| Formula | Symmetry | System | Theory | Remark | Result |
|---|---|---|---|---|---|
| Fe2PtNi9 | P4/mmm | +2% biaxial strain in the (001) plane | GGA-PBEsol | - | unit cell dimension a 3.602 angstrom; length of lattice vector c 10.29 angstrom; density ρ 10.39 g/cm^3; nearest-neighbor distance averaged over all atoms 2.461 angstrom; shortest bond length from Ni to its first coordination sphere 2.438 angstrom; maximum distance from Ni to its first-shell neighbors 2.557 angstrom |
| Si5C7 | Cm, #8 | - | r²SCAN | - | unit cell dimension a 12.70 angstrom; b-axis length 2.769 angstrom; length of lattice vector c 7.284 angstrom; density ρ 2.959 g/cm^3; nearest-neighbor distance averaged over all atoms 1.707 angstrom; lattice angle β of the conventional cell 100.3 deg |
| ordered Sn0.125Si0.875C | R3m, #160 | +2% [11-20] uniaxial strain, lateral dimensions fixed | GGA-PBE | - | theoretical band gap Eg 0.33 eV |
| Al2AsP | P-4m2 | - | GGA-PBE | - | static dielectric constant κ 10.9 |
| CeNO4 | I41/amd, #141 | - | GGA-PBE | - | max. atomic spin moment ms 0.923 μ_B |
| In2PAs | P-4m2 | +3% biaxial strain in the (001) plane | PET-OMAD-S (machine-learned potential) | - | minimum optical phonon frequency ω_min at the Γ point (imaginary modes negative) 59.49 cm⁻¹ |
| Na8GaNbO8 | C2/m, #12 | - | LDA | - | heat of formation -1.84 eV atom⁻¹ |
| GaBCO | - | 2D sheet | r²SCAN | doubtful | EA 4.64 eV |
| Ta2SbVO10 | Pm, #6 | - | LDA | - | unit cell dimension a 6.100 angstrom; b-axis length 3.707 angstrom; length of lattice vector c 7.133 angstrom; density ρ 7.169 g/cm^3; nearest-neighbor distance averaged over all atoms 1.885 angstrom; lattice angle β of the conventional cell 94.14 deg |
| TaZrCN | R3m, #160 | - | GGA-PBEsol | - | density of states N(E) averaged over approximately EF ± 0.2 eV 0.296 states/eV per atom; Fermi-surface average of vF 7.675 10⁵ m/s; Drude plasma energy ħω_p averaged over directions 6.779 eV; free-carrier plasma energy in the ab plane 7.299 eV; Drude plasma energy ħω_p along the c axis 5.597 eV; ⟨ρλ⟩ (orientational average) 9.176 10⁻¹⁶ Ω m² |
| ScInN2 | Pmm2 | - | MACE-MPA-0 (machine-learned potential) | - | heat of formation -0.82 eV atom⁻¹ |
| NiPtAsI | P3m1, #156 | pressure: 6 GPa | GGA-PBE | - | cell volume per atom 18.7 Å^3/atom |